Computed values

[transition-state theory on optB88-vdW//r2SCAN+rVV10] amorphous SiO2 surface with an OH density of 4.1 nm⁻², tricarbonyl(trimethylenemethane)ruthenium adsorbed on a full inhibitor layer of acetic acid (bound by AcOH + OH* → C2H3O2* + H2O; 3.4 per nm²), in-plane cell area 1.45 nm², pressure of the gas 10 Pa (remark: not checked against measurements; one patch of a glass that a learned potential made; the slab has a lower form; with estimated vibrations): log10 of the fractional coverage of physisorbed or chemisorbed intact molecules in equilibrium with the gas at 250 °C, not counting reactions = -6.8